- CaY2O2 (I4/mmm), (100) surface, 9.7 Å film: HSE06 (remark: doubtful: it includes the strain energy of another functional's geometry) surface energy per unit area 0.77 J m-2
- Cu4Pd2AuSn (Amm2): r2SCAN volume per atom 14.3 Å³/atom
- Sn3Se4 (001) surface (C2/m), d_slab = 18.6 Å: PBEsol surface energy per unit area 0.50 J m-2
- In5Al2N2P5 (Imm2), neutral V(P) center (site 5 of 5), 28-atom supercell: N12 theoretical ε(lowest unoccupied) − ε(highest occupied) 0.000 eV
- RuAsSe (P21/c): PBEsol volume per atom 17.3 Å³/atom
- Pd4As (001) surface (P-421c), d_slab = 8.5 Å: HSE06 (remark: doubtful: it includes the strain energy of another functional's geometry) surface energy per unit area 1.47 J m-2
- Ti3CrN4 (R-3m): HSE06 DOS within ~0.4 eV of EF 0.252 states/eV per atom, spin polarisation near the Fermi level -25.02 %, maximum local spin moment 2.405 μ_B
- Mo2Rh5Co (Amm2), neutral O(i) center, 32 atoms per supercell, pure elements as reference: r2SCAN defect formation energy 0.32 eV